| Crystal | Space group | Case | Method | Result |
|---|---|---|---|---|
| CrNbF6 | P4/mmm | - | r²SCAN | density of states within about 0.2 eV of the Fermi energy 0.361 states/eV per atom; spin polarization near the Fermi level 19.90 %; highest spin moment of any atom 3.642 μB |
| ZnHg2PbTe4 | P-4m2 | - | HSE | calculated minimum direct energy gap 1.163 eV |
| sodium bifluoride | R-3m | - | N12 | C33 104.5 GPa; C44 7.89 GPa; Voigt-Reuss-Hill Poisson ratio ν_VRH 0.341; polycrystalline longitudinal sound velocity 4.908 km/s; transverse elastic wave velocity in the polycrystal 2.411 km/s; Debye temperature from elastic wave velocities 355.1 K |
| Sn2CaTe3 | P-3m1 | (0001) in-plane biaxial strain of -2% | BEEF-vdW | volume per atom 33.6 A^3/atom |
| C26H20N2O4Se4 | C2/c | - | rVV10 | mass density 1.983 g/cm3; average nearest-neighbour interatomic distance 1.234 Å; length of lattice vector a 7.266 Å; b 7.815 Å; c-axis lattice parameter 43.66 Å; β (conventional cell) 90.13 deg |
| SrBiO3 | P21/c | +2.25% shear strain between [100] and [010] | B3LYP | calculated Eg 1.85 eV |
| SrSbAsO6 | P-31c | - | SevenNet-l3i5 (machine-learned potential) | bulk modulus 97 GPa |
| V3Co2 | C2/c | - | HSEsol | density of states within about 0.2 eV of the Fermi energy 0.663 states/eV per atom |